First-principles data

ordered SnS1.5Se0.5 (space group Pmc21), two-dimensional crystal, 2 layers; rSCAN (remark: doubtful); E_vac − E_CBM: 5.26 eV